Within the study of a defect in HSE06 (with r2SCAN+rVV10's lattice and size correction), aluminum-site beryllium (Be_Al) in tetragonal Al6 As4 Se4 Zn1 (No. 121) is found to have a defect acceptor charge transition level (CTL) relative to E_V from the HSE06 hybrid functional of 0.30 eV and a depth of the deepest CTL from the closest band edge (HSE06 hybrid functional) of 0.30 eV.